Sr2GaTaO6 (space group I4/m, No. 87), missing O atom, site 4e at 0 0 0.25
functional: r2SCAN with HSE06 band edges
remark: further charges may be stable
(0/2+) charge transition level above the VBM: 3.47 eV
(0/2+) charge transition level below the CBM: 2.19 eV
(−/0) charge transition level above the VBM: 4.87 eV
(−/0) charge transition level below the CBM: 0.80 eV
(2−/−) charge transition level above the VBM: 5.04 eV
(2−/−) charge transition level below the CBM: 0.62 eV

Ba2Mg3F10 (space group C2/m, No. 12), S at the F position, site 4i at 0.37 0 0.26
functional: HSE06
remark: further charges may be stable
(−/0) charge transition level above the VBM: 4.55 eV
(−/0) charge transition level below the CBM: 4.94 eV

CdZnSe2 (space group P-4m2), Ni on Zn's site
functional: HSE06
(−/0) charge transition level above the VBM: 1.79 eV
(−/0) charge transition level below the CBM: 0.05 eV

monoclinic Dy2O3 (space group C2/m, No. 12), Dy interstitial
functional: HSE06
remark: 4f levels left out
(2+/3+) charge transition level above the VBM: 4.59 eV
(2+/3+) charge transition level below the CBM: 0.97 eV
(+/2+) charge transition level above the VBM: 4.91 eV
(+/2+) charge transition level below the CBM: 0.65 eV